Relaxed structures from a DFT study of these cases:
- a 2-atom In cluster on α-cristobalite SiO2(101) with 2.4 OSiMe3 and 2.4 OH per nm²
- a single In adatom on α-cristobalite SiO2(101) with 2.4 OSiMe3 and 2.4 OH per nm²
- a 3-atom In cluster on α-cristobalite SiO2(101) with 2.4 OSiMe3 and 2.4 OH per nm²
- a 4-atom In cluster on α-cristobalite SiO2(101) with 2.4 OSiMe3 and 2.4 OH per nm²
- a 5-atom In cluster on α-cristobalite SiO2(101) with 2.4 OSiMe3 and 2.4 OH per nm²
- a 6-atom In cluster on α-cristobalite SiO2(101) with 2.4 OSiMe3 and 2.4 OH per nm²

They can include metastable forms and reference structures, such as a clean host or a free molecule. Learned potentials proposed many of the starting structures, and made any amorphous part.

A slab (C12H48In5O64Si36, net moment 1 μB), relaxed in r2SCAN+rVV10 with the first 40 atoms held:
165
Lattice="12.8567 0 0 -2.0524 12.6918 0 0 0 30.6" pbc="T T F"
H 7.08 2.814 2
H 3.353 5.987 2
H -0.375 9.16 2
H 8.755 12.333 2
H 1.73 0.184 2.474
H 10.859 3.357 2.474
H 7.132 6.53 2.474
H 3.405 9.703 2.474
O 5.86 1.102 3.332
O 2.133 4.275 3.332
O 11.262 7.448 3.332
O 7.535 10.621 3.332
Si 6.589 2.542 3.355
Si 2.862 5.715 3.355
Si -0.866 8.888 3.355
Si 8.264 12.061 3.355
Si 2.254 0.294 3.843
O 9.266 0.518 3.774
Si 11.383 3.467 3.843
O 5.539 3.691 3.774
Si 7.656 6.64 3.843
O 1.812 6.864 3.774
Si 3.929 9.813 3.843
O 10.942 10.037 3.774
O 0 2.816 3.898
O 9.129 5.989 3.898
O 5.402 9.162 3.898
O 1.675 12.335 3.898
Si 5.232 0.017 4.345
O 2.383 1.84 4.29
Si 1.505 3.19 4.345
O 11.512 5.013 4.29
Si 10.634 6.363 4.345
O 7.785 8.186 4.29
Si 6.907 9.536 4.345
O 4.058 11.358 4.29
O 7.806 2.577 4.414
O 4.078 5.75 4.414
O 0.351 8.923 4.414
O 9.48 12.096 4.414
Si 9.103 1.722 4.835
Si 5.377 4.891 4.849
Si 1.649 8.069 4.84
O 10.41 2.671 4.867
O 6.681 5.845 4.867
O 2.957 9.016 4.866
Si 10.778 11.235 4.854
O -0.774 12.191 4.866
O 5.283 0.638 5.835
O 1.522 3.805 5.848
O 10.67 7.003 5.828
O 6.938 10.155 5.844
O 8.878 1.113 6.306
O 5.188 4.295 6.338
O 1.433 7.486 6.325
O 10.589 10.64 6.345
O 9.603 5.081 7.228
O 2.125 11.421 7.249
Si 4.845 0.201 7.325
O 0.485 1.897 7.303
Si 10.245 6.563 7.321
O 5.881 8.238 7.268
Si 6.513 9.724 7.342
Si 1.12 3.381 7.356
O 11.1 0.562 7.636
Si 9.607 1.157 7.741
O 3.639 6.941 7.673
O 7.378 3.766 7.751
Si 5.868 4.33 7.805
Si 2.143 7.533 7.772
O -0.102 10.101 7.782
Si -1.611 10.674 7.826
O 3.741 1.237 7.881
O 9.139 7.583 7.906
O 5.404 10.74 7.937
O 0.021 4.394 7.976
O 6.119 0.251 8.312
Si 12.549 0.882 8.285
O 9.711 2.673 8.3
O 2.413 3.446 8.322
Si 8.886 4.061 8.262
O 11.536 6.616 8.284
Si 5.109 7.235 8.276
O 7.779 9.778 8.338
Si 1.394 10.429 8.304
O 5.923 5.843 8.385
O 2.219 9.037 8.369
O -1.54 12.188 8.398
O 8.733 0.255 8.743
Si 3.637 2.528 8.849
O 4.996 3.404 8.796
O 1.283 6.607 8.765
O 10.355 9.759 8.812
Si 5.322 12.077 8.85
Si -0.083 5.75 8.857
Si 9.004 8.873 8.88
O 12.428 1.48 9.789
O 8.949 4.637 9.775
O 5.049 7.832 9.784
O 1.423 11.056 9.801
H 12.032 2.35 9.9
H 4.665 8.705 9.916
H 1.064 11.94 9.93
H 8.418 5.405 10.001
O 3.376 2.006 10.346
O -0.307 5.412 10.414
O 8.734 8.379 10.377
O 5.141 11.697 10.4
H 0.024 8.521 10.509
H 7.634 2.151 10.684
H 11.178 8.208 10.85
H 5.946 1.725 10.979
H 6.834 6.056 11.202
H 9.873 0.34 11.297
H 3.895 4.921 11.283
C -0.673 8.138 11.26
H 6.382 9.876 11.339
C 6.952 1.679 11.398
H 0.907 3.62 11.42
H 2.253 6.776 11.575
Si -0.185 6.412 11.746
Si 5.43 12.623 11.765
Si 3.142 2.623 11.875
H 5.231 3.926 11.864
Si 8.056 8.105 11.863
H 0.787 1.964 12.014
C 4.177 4.166 12.022
H 8.361 5.595 12.011
C 7.545 6.319 11.993
C 1.326 2.907 12.13
H -0.612 8.811 12.119
C 6.538 9.146 12.133
H 5.646 8.52 12.187
C 7.254 12.656 12.152
H 6.976 2.285 12.31
C 1.564 6.487 12.372
H 7.662 11.684 12.429
H 10.527 5.571 12.701
H 3.26 0.353 12.849
H 1.907 5.544 12.794
H 3.392 11.708 12.801
H 7.003 6.189 12.936
H 9.485 0.652 12.986
H 4.083 4.624 13.01
C 11.569 5.62 13.023
H 4.767 1.224 13.143
C 3.684 1.331 13.097
H 1.143 3.278 13.143
H 10.199 7.936 13.14
H 9.612 9.598 13.066
H 6.628 9.688 13.075
C 4.428 11.838 13.12
H 11.914 4.592 13.173
H 1.632 7.248 13.155
C 9.304 8.553 13.169
H 4.819 10.853 13.375
H 11.611 6.141 13.983
H 4.431 12.448 14.027
H 3.325 1.592 14.097
H 8.847 8.435 14.156
In 5.863 3.104 15.686
In 8.463 2.084 15.826
In 11.376 3.256 15.78
In 6.276 5.915 15.963
In 8.903 4.894 16.079

A slab (C12H48In5O64Si36, net moment 1 μB), relaxed in r2SCAN+rVV10 with the first 40 atoms held:
165
Lattice="12.8567 0 0 -2.0524 12.6918 0 0 0 30.6" pbc="T T F"
H 7.08 2.814 2
H 3.353 5.987 2
H -0.375 9.16 2
H 8.755 12.333 2
H 1.73 0.184 2.474
H 10.859 3.357 2.474
H 7.132 6.53 2.474
H 3.405 9.703 2.474
O 5.86 1.102 3.332
O 2.133 4.275 3.332
O 11.262 7.448 3.332
O 7.535 10.621 3.332
Si 6.589 2.542 3.355
Si 2.862 5.715 3.355
Si -0.866 8.888 3.355
Si 8.264 12.061 3.355
Si 2.254 0.294 3.843
O 9.266 0.518 3.774
Si 11.383 3.467 3.843
O 5.539 3.691 3.774
Si 7.656 6.64 3.843
O 1.812 6.864 3.774
Si 3.929 9.813 3.843
O 10.942 10.037 3.774
O 0 2.816 3.898
O 9.129 5.989 3.898
O 5.402 9.162 3.898
O 1.675 12.335 3.898
Si 5.232 0.017 4.345
O 2.383 1.84 4.29
Si 1.505 3.19 4.345
O 11.512 5.013 4.29
Si 10.634 6.363 4.345
O 7.785 8.186 4.29
Si 6.907 9.536 4.345
O 4.058 11.358 4.29
O 7.806 2.577 4.414
O 4.078 5.75 4.414
O 0.351 8.923 4.414
O 9.48 12.096 4.414
Si 9.104 1.722 4.836
Si 5.377 4.892 4.847
Si 1.649 8.07 4.838
O 10.41 2.672 4.866
O 6.681 5.845 4.866
O 2.957 9.016 4.865
Si 10.778 11.235 4.855
O -0.774 12.191 4.865
O 5.276 0.631 5.839
O 10.668 7.003 5.828
O 6.946 10.15 5.845
O 1.517 3.8 5.852
O 8.888 1.119 6.312
O 5.18 4.295 6.333
O 1.428 7.486 6.321
O 10.591 10.64 6.346
O 9.611 5.066 7.221
O 2.121 11.402 7.242
Si 4.838 0.182 7.326
O 0.492 1.882 7.303
Si 10.248 6.551 7.318
O 5.885 8.218 7.251
Si 6.514 9.704 7.335
Si 1.125 3.367 7.362
O 11.1 0.574 7.668
O 7.377 3.765 7.723
O 3.638 6.933 7.655
Si 9.602 1.158 7.755
Si 5.865 4.321 7.796
Si 2.142 7.522 7.764
O -0.109 10.092 7.794
Si -1.617 10.668 7.831
O 3.734 1.21 7.897
O 9.14 7.562 7.913
O 5.398 10.718 7.92
O 0.022 4.367 8.002
O 6.114 0.226 8.312
Si 12.557 0.881 8.302
O 9.684 2.668 8.332
O 2.42 3.427 8.324
Si 8.874 4.063 8.259
O 11.541 6.599 8.277
Si 5.106 7.223 8.264
O 7.771 9.754 8.342
Si 1.392 10.416 8.306
O 5.913 5.83 8.387
O 2.213 9.023 8.372
O -1.546 12.179 8.41
O 8.726 0.235 8.738
O 1.289 6.582 8.746
O 5.007 3.377 8.778
O 10.345 9.749 8.808
Si 5.32 12.051 8.836
Si 3.644 2.51 8.855
Si -0.083 5.736 8.862
Si 9 8.855 8.884
O 12.468 1.486 9.805
O 8.907 4.665 9.762
O 5.036 7.835 9.766
O 1.437 11.047 9.801
H 12.092 2.363 9.923
H 8.464 5.5 9.935
H 4.659 8.712 9.884
H 1.051 11.917 9.942
H -0.06 8.552 10.332
O 3.404 2.011 10.363
O -0.305 5.443 10.429
O 8.726 8.353 10.377
O 5.145 11.65 10.384
H 7.676 2.08 10.66
H 11.155 8.22 10.88
H 5.978 1.7 10.958
H 3.996 4.974 11.153
H 2.313 6.913 11.234
C -0.654 8.196 11.177
H 9.876 0.249 11.385
C 6.982 1.635 11.379
H 1 3.703 11.4
H 6.347 9.806 11.378
H 6.998 5.985 11.485
H 5.338 3.968 11.695
Si -0.089 6.507 11.704
Si 5.418 12.569 11.75
Si 3.233 2.709 11.87
C 4.3 4.238 11.902
Si 8.128 8.14 11.909
H -0.519 8.92 11.987
H 0.872 2.104 12.134
H 8.643 5.672 12.084
C 1.725 6.645 12.116
H 5.679 8.362 12.132
C 6.522 9.056 12.15
C 1.431 3.043 12.154
C 7.778 6.331 12.173
C 7.222 12.552 12.21
H 7.018 2.253 12.281
H 2.143 5.731 12.536
H 7.598 11.561 12.465
H 3.308 11.735 12.693
H 1.86 7.455 12.846
H 4.27 4.727 12.881
H 10.741 5.758 12.908
H 9.664 9.809 12.904
H 3.326 0.51 12.999
H 9.442 0.512 13.072
H 1.283 3.502 13.135
C 11.807 5.814 13.135
C 9.376 8.779 13.132
H 6.536 9.56 13.119
C 4.339 11.783 13.053
H 4.871 1.355 13.167
C 3.791 1.487 13.155
H 7.373 6.202 13.182
H 10.284 8.179 13.167
H 4.683 10.763 13.244
H -0.708 4.805 13.373
H -0.928 6.43 14.03
H 4.35 12.344 13.991
H 3.486 1.84 14.144
H 8.932 8.773 14.132
In 1.53 9.917 14.586
In 5.127 7.387 15.37
In 2.387 6.449 15.576
In 4.474 10.082 16.21
In 2.008 8.845 17.173

A slab (C12H48In5O64Si36, net moment 1 μB), relaxed in r2SCAN+rVV10 with the first 40 atoms held:
165
Lattice="12.8567 0 0 -2.0524 12.6918 0 0 0 30.6" pbc="T T F"
H 7.08 2.814 2
H 3.353 5.987 2
H -0.375 9.16 2
H 8.755 12.333 2
H 1.73 0.184 2.474
H 10.859 3.357 2.474
H 7.132 6.53 2.474
H 3.405 9.703 2.474
O 5.86 1.102 3.332
O 2.133 4.275 3.332
O 11.262 7.448 3.332
O 7.535 10.621 3.332
Si 6.589 2.542 3.355
Si 2.862 5.715 3.355
Si -0.866 8.888 3.355
Si 8.264 12.061 3.355
Si 2.254 0.294 3.843
O 9.266 0.518 3.774
Si 11.383 3.467 3.843
O 5.539 3.691 3.774
Si 7.656 6.64 3.843
O 1.812 6.864 3.774
Si 3.929 9.813 3.843
O 10.942 10.037 3.774
O 0 2.816 3.898
O 9.129 5.989 3.898
O 5.402 9.162 3.898
O 1.675 12.335 3.898
Si 5.232 0.017 4.345
O 2.383 1.84 4.29
Si 1.505 3.19 4.345
O 11.512 5.013 4.29
Si 10.634 6.363 4.345
O 7.785 8.186 4.29
Si 6.907 9.536 4.345
O 4.058 11.358 4.29
O 7.806 2.577 4.414
O 4.078 5.75 4.414
O 0.351 8.923 4.414
O 9.48 12.096 4.414
Si 9.104 1.718 4.839
Si 1.65 8.071 4.834
Si 10.78 11.238 4.843
O 10.407 2.674 4.867
Si 5.376 4.89 4.851
O 6.681 5.845 4.867
O 2.957 9.018 4.866
O -0.773 12.192 4.865
O 5.277 0.648 5.834
O 10.651 7.001 5.828
O 6.948 10.156 5.841
O 1.51 3.808 5.85
O 8.908 1.092 6.312
O 5.189 4.286 6.339
O 1.436 7.478 6.311
O 10.588 10.627 6.322
O 9.503 5.135 7.245
O 2.116 11.448 7.237
Si 4.822 0.233 7.328
O 0.4 1.922 7.257
Si 10.195 6.598 7.322
O 5.855 8.29 7.3
Si 6.516 9.765 7.347
Si 1.059 3.393 7.351
O 3.633 6.933 7.687
O -0.084 10.084 7.746
O 11.076 0.546 7.769
Si 9.594 1.175 7.769
O 7.317 3.746 7.845
Si 5.814 4.345 7.829
Si 2.139 7.531 7.758
Si -1.582 10.687 7.782
O 3.723 1.278 7.879
O 9.114 7.65 7.886
O 5.421 10.815 7.901
O -0.031 4.425 7.959
O 9.705 2.718 8.247
O 6.085 0.281 8.332
Si 12.569 0.886 8.297
Si 8.837 4.077 8.263
O 11.478 6.627 8.29
Si 5.098 7.259 8.288
O 2.249 9.045 8.326
O 7.778 9.834 8.347
Si 1.407 10.425 8.273
O -1.47 12.213 8.308
O 2.323 3.428 8.354
O 5.919 5.871 8.36
O 1.239 6.63 8.733
O 8.679 0.343 8.797
O 4.902 3.463 8.822
Si -0.127 5.774 8.848
O 10.375 9.811 8.784
Si 3.567 2.543 8.881
Si 9.02 8.932 8.868
Si 5.297 12.114 8.859
O -0.233 1.455 9.805
O 8.971 4.633 9.8
O 5.045 7.828 9.809
O 1.441 11.024 9.78
H 4.64 8.686 9.974
H 0.887 11.784 9.982
H 11.923 2.018 10.186
H -0.089 8.618 10.243
H 8.234 5.067 10.273
O 3.341 2.024 10.377
O -0.338 5.507 10.426
O 8.794 8.46 10.385
O 5.107 11.656 10.388
H 7.311 1.985 10.68
H 5.585 1.682 10.877
H 8.791 11.528 10.885
H 11.213 8.233 10.972
H -0.83 12.583 10.99
H 0.799 3.431 11.198
H 2.317 7.617 11.216
C -0.571 8.262 11.156
H 2.472 5.868 11.305
C 6.554 1.578 11.361
H 10.35 10.845 11.352
H 6.18 9.799 11.503
In 10.231 3.391 11.602
Si 0.109 6.597 11.631
C 1.965 6.728 11.745
C 9.304 10.941 11.653
Si 2.58 1.803 11.838
Si 8.575 9.238 11.844
Si 4.96 12.522 11.809
C 1.82 0.101 11.879
In 5.754 5.426 11.879
H -0.369 9.007 11.932
H 0.51 12.006 12.025
H 9.403 0.397 12.069
C 1.327 3.142 12.106
H 6.401 8.167 12.139
C 6.753 9.201 12.212
H 6.551 2.205 12.258
H 2.757 11.515 12.305
H 1.82 4.027 12.516
H 9.276 11.512 12.583
H 1.131 0.043 12.727
C 6.575 12.673 12.719
H 0.584 2.809 12.836
H 2.303 6.802 12.782
C 3.724 11.561 12.809
H 4.087 10.534 12.914
H 11.139 5.827 13.134
H 9.273 7.233 13.087
H 6.951 11.741 13.134
H 4.542 1.133 13.243
C 3.805 1.932 13.231
H 4.334 2.889 13.212
C -0.633 5.959 13.211
C 9.447 8.307 13.198
H 10.523 8.476 13.218
H 6.534 9.548 13.224
In 8.158 4.657 13.299
H 8.482 0.683 13.547
H -0.193 5.005 13.505
H 3.581 11.963 13.814
H -0.46 6.666 14.027
H 3.25 1.888 14.174
H 9.037 8.597 14.169
In 4.974 5.615 14.65
In 7.337 4.758 16.015

A slab (C12H48In5O64Si36, net moment 1 μB), relaxed in r2SCAN+rVV10 with the first 40 atoms held:
165
Lattice="12.8567 0 0 -2.0524 12.6918 0 0 0 30.6" pbc="T T F"
H 7.08 2.814 2
H 3.353 5.987 2
H -0.375 9.16 2
H 8.755 12.333 2
H 1.73 0.184 2.474
H 10.859 3.357 2.474
H 7.132 6.53 2.474
H 3.405 9.703 2.474
O 5.86 1.102 3.332
O 2.133 4.275 3.332
O 11.262 7.448 3.332
O 7.535 10.621 3.332
Si 6.589 2.542 3.355
Si 2.862 5.715 3.355
Si -0.866 8.888 3.355
Si 8.264 12.061 3.355
Si 2.254 0.294 3.843
O 9.266 0.518 3.774
Si 11.383 3.467 3.843
O 5.539 3.691 3.774
Si 7.656 6.64 3.843
O 1.812 6.864 3.774
Si 3.929 9.813 3.843
O 10.942 10.037 3.774
O 0 2.816 3.898
O 9.129 5.989 3.898
O 5.402 9.162 3.898
O 1.675 12.335 3.898
Si 5.232 0.017 4.345
O 2.383 1.84 4.29
Si 1.505 3.19 4.345
O 11.512 5.013 4.29
Si 10.634 6.363 4.345
O 7.785 8.186 4.29
Si 6.907 9.536 4.345
O 4.058 11.358 4.29
O 7.806 2.577 4.414
O 4.078 5.75 4.414
O 0.351 8.923 4.414
O 9.48 12.096 4.414
Si 9.103 1.721 4.836
Si 1.652 8.069 4.832
Si 10.782 11.241 4.836
O 10.41 2.671 4.866
Si 5.375 4.885 4.851
O 6.677 5.845 4.867
O 2.955 9.02 4.867
O -0.774 12.196 4.864
O 5.28 0.641 5.839
O 1.53 3.838 5.831
O 10.637 6.979 5.844
O 6.934 10.15 5.854
O 8.887 1.107 6.306
O 5.174 4.255 6.325
O 1.454 7.446 6.302
O 10.607 10.623 6.31
O 0.434 1.942 7.228
Si 4.83 0.265 7.346
Si 1.062 3.425 7.319
O 9.455 5.128 7.27
Si 10.156 6.577 7.336
O 5.799 8.313 7.294
O 2.105 11.489 7.285
Si 6.493 9.773 7.366
O 11.079 0.57 7.685
Si 9.595 1.2 7.75
O 7.308 3.683 7.824
Si 5.83 4.323 7.803
O 3.618 6.892 7.768
Si 2.133 7.52 7.757
O -0.064 10.108 7.764
Si -1.557 10.711 7.765
O 3.752 1.346 7.87
O -0.049 4.458 7.882
O 9.094 7.648 7.913
O 5.413 10.821 7.953
Si 12.557 0.906 8.231
O 9.697 2.723 8.267
O 2.307 3.482 8.34
Si 8.803 4.08 8.331
O 5.979 5.872 8.255
O 11.427 6.616 8.334
Si 5.113 7.231 8.27
O 2.269 9.04 8.278
Si 1.43 10.425 8.294
O -1.479 12.241 8.276
O 6.092 0.298 8.353
O 7.758 9.807 8.376
O 1.194 6.657 8.738
O 10.391 9.827 8.747
O 8.709 0.331 8.769
O 4.881 3.533 8.846
Si -0.153 5.767 8.821
Si 3.556 2.601 8.872
Si 9.044 8.952 8.864
Si 5.31 12.139 8.884
O 12.379 1.542 9.711
O 8.845 4.646 9.829
O 5.101 7.795 9.81
O 1.418 11.018 9.8
H 0.296 1.725 10.25
O 3.216 2.102 10.354
H 7.239 2.211 10.371
O -0.325 5.399 10.395
H 5.761 7.322 10.381
O 8.933 8.546 10.424
H 1.976 10.58 10.459
O 5.16 11.796 10.459
H 0.874 8.462 10.725
H 2.747 6.286 10.783
H 9.699 11.616 10.842
H -0.857 8.219 10.938
H 5.678 1.698 10.981
H 9.824 0.803 11.107
C 6.732 1.792 11.245
In 7.622 5.841 11.201
H -1.712 10.684 11.245
In 10.368 3.727 11.387
H 2.348 4.709 11.427
C 0.12 8.046 11.396
C 2.228 5.781 11.602
C 10.134 10.935 11.577
Si 7.498 0.168 11.725
Si 0.419 6.223 11.658
H 6.814 10.3 11.672
H 0.723 3.049 11.852
Si 9.117 9.397 11.854
H 0.46 12.113 11.899
C 9.315 0.455 12.007
Si 2.94 1.845 11.963
In 3.977 8.595 11.971
H 2.185 12.442 11.958
H 0.5 1.308 12.116
H 6.816 2.528 12.052
C 1.136 2.167 12.347
H 4.532 3.721 12.326
H 0.158 8.612 12.329
C 3.27 0.063 12.351
H 9.143 5.309 12.382
C 7.395 9.778 12.435
H 7.795 12.272 12.37
H 2.745 6.003 12.54
H 10.216 11.479 12.524
H 10.54 7.527 12.629
H 6.896 8.827 12.653
H 9.414 1.233 12.774
C 4.02 2.995 12.964
C 9.958 8.309 13.112
H 3.686 11.858 13.211
C -0.294 5.633 13.272
H 11.477 5.731 13.347
C 4.731 12.153 13.292
H 1.033 2.333 13.424
In 5.79 6.41 13.351
H 7.393 10.366 13.355
H 1.216 12.593 13.432
H 4.795 2.451 13.509
H -0.037 4.592 13.478
H 5.3 11.281 13.621
H 3.434 3.556 13.696
H 10.637 8.892 13.739
H 9.231 7.815 13.761
H 6.859 0.215 14.082
H 0.135 6.24 14.076
In 8.147 4.627 14.198

A slab (C12H48In5O64Si36, net moment 1 μB), relaxed in PBEsol with the first 40 atoms held:
165
Lattice="12.8567 0 0 -2.0524 12.6918 0 0 0 30.6" pbc="T T F"
H 7.08 2.814 2
H 3.353 5.987 2
H -0.375 9.16 2
H 8.755 12.333 2
H 1.73 0.184 2.474
H 10.859 3.357 2.474
H 7.132 6.53 2.474
H 3.405 9.703 2.474
O 5.86 1.102 3.332
O 2.133 4.275 3.332
O 11.262 7.448 3.332
O 7.535 10.621 3.332
Si 6.589 2.542 3.355
Si 2.862 5.715 3.355
Si -0.866 8.888 3.355
Si 8.264 12.061 3.355
Si 2.254 0.294 3.843
O 9.266 0.518 3.774
Si 11.383 3.467 3.843
O 5.539 3.691 3.774
Si 7.656 6.64 3.843
O 1.812 6.864 3.774
Si 3.929 9.813 3.843
O 10.942 10.037 3.774
O 0 2.816 3.898
O 9.129 5.989 3.898
O 5.402 9.162 3.898
O 1.675 12.335 3.898
Si 5.232 0.017 4.345
O 2.383 1.84 4.29
Si 1.505 3.19 4.345
O 11.512 5.013 4.29
Si 10.634 6.363 4.345
O 7.785 8.186 4.29
Si 6.907 9.536 4.345
O 4.058 11.358 4.29
O 7.806 2.577 4.414
O 4.078 5.75 4.414
O 0.351 8.923 4.414
O 9.48 12.096 4.414
Si 9.105 1.72 4.848
Si 1.651 8.069 4.849
O 10.416 2.671 4.884
Si 5.379 4.89 4.862
O 6.688 5.846 4.882
O 2.964 9.016 4.882
Si 10.78 11.235 4.865
O -0.768 12.192 4.881
O 5.296 0.633 5.849
O 10.677 6.988 5.845
O 1.514 3.797 5.864
O 6.951 10.149 5.856
O 8.865 1.117 6.329
O 1.413 7.494 6.342
O 5.181 4.3 6.36
O 10.586 10.645 6.365
Si 4.872 0.182 7.347
O 0.494 1.88 7.335
O 9.633 5.054 7.272
O 5.923 8.206 7.284
O 2.153 11.397 7.253
Si 1.133 3.368 7.386
Si 10.272 6.544 7.351
Si 6.543 9.702 7.362
O 11.099 0.555 7.64
O 3.649 6.944 7.635
Si 9.601 1.149 7.771
O 7.381 3.771 7.76
Si 5.864 4.329 7.835
Si 2.15 7.532 7.783
O -0.089 10.104 7.788
Si -1.603 10.675 7.849
O 3.758 1.206 7.926
O 9.155 7.554 7.948
O 0.034 4.37 8.045
O 5.418 10.704 7.968
Si 12.539 0.877 8.323
O 2.439 3.432 8.344
Si 8.882 4.055 8.312
O 11.567 6.611 8.32
Si 5.102 7.235 8.296
Si 1.407 10.43 8.329
O 6.141 0.224 8.353
O 9.702 2.657 8.366
O 2.228 9.03 8.414
O 7.812 9.769 8.365
O 5.905 5.835 8.45
O -1.542 12.183 8.453
O 8.753 0.228 8.789
O 5.018 3.381 8.839
O 1.322 6.589 8.795
O 10.391 9.739 8.848
Si 3.653 2.506 8.895
Si -0.056 5.743 8.915
Si 9.033 8.854 8.92
Si 5.343 12.038 8.897
O 12.39 1.476 9.831
O 8.92 4.614 9.837
O 4.983 7.859 9.795
O 1.434 11.069 9.828
H 11.978 2.353 9.91
H 4.625 8.761 9.871
H 1.118 11.984 9.928
H 8.469 5.449 10.044
O 3.386 1.984 10.396
O 8.773 8.367 10.427
O 5.168 11.623 10.448
O -0.271 5.445 10.492
H 0.235 8.592 10.579
H 7.67 2.091 10.935
H 11.371 8.295 10.933
H 5.962 1.636 11.163
C -0.466 8.205 11.336
H 2.448 6.693 11.416
H 9.917 0.158 11.457
H 0.961 3.659 11.528
C 6.969 1.561 11.601
H 6.422 9.82 11.643
H 4.07 4.73 11.711
H 7.214 5.897 11.706
Si 0.004 6.467 11.803
Si 5.439 12.486 11.868
H 0.687 1.958 11.963
Si 3.1 2.442 11.981
Si 8.24 8.143 11.989
H 5.77 8.207 11.996
H 8.952 5.712 12.102
C 1.298 2.846 12.188
H -0.385 8.872 12.21
H 5.277 3.571 12.314
C 8.05 6.313 12.297
C 1.803 6.466 12.28
C 6.57 8.917 12.254
C 7.257 12.484 12.3
C 4.221 3.876 12.388
H 6.973 2.096 12.567
H 7.633 11.495 12.599
H 2.985 0.07 12.7
H 2.123 5.507 12.711
H 3.392 11.483 12.849
H 9.656 9.963 12.932
H 10.771 5.81 13.042
H 1.975 7.25 13.037
H 9.468 0.485 13.147
H 4.575 0.769 13.101
C 3.496 0.978 13.057
H 1.103 3.142 13.234
C 11.856 5.767 13.215
H 10.438 8.379 13.159
C 9.471 8.902 13.168
C 4.431 11.631 13.18
H 6.466 9.196 13.316
H 4.045 4.231 13.419
H -0.717 4.708 13.357
H 7.786 6.157 13.361
H 4.853 10.642 13.412
H 3.146 1.166 14.086
H 4.418 12.225 14.111
H -0.779 6.308 14.151
H 9.066 8.846 14.193
In 11.386 3.079 15.749
In 5.886 2.776 15.95
In 8.512 1.825 16.056
In 6.312 5.581 16.272
In 8.95 4.621 16.383
